First-principles data

C14H9Cl2N3O3S (P-1)
functional: r²SCAN+rVV10
principal EFG component V_zz at the S site: -19.9 ×10²¹ V/m²
asymmetry parameter of the electric field gradient at S: 0.99
absolute value of the nuclear quadrupole coupling constant of sulfur: 33.5 MHz
S NQR frequency ν_NQR (highest line): 19.3 MHz

tetragonal Ce1 F8 Na2 Y1 (No. 119)
functional: r²SCAN+U
principal EFG component V_zz at the Y site: -0.36 ×10²¹ V/m²
asymmetry parameter of the electric field gradient at Y: 0.00
principal EFG component V_zz at the F site: 2.01 ×10²¹ V/m²
asymmetry parameter of the electric field gradient at F: 0.52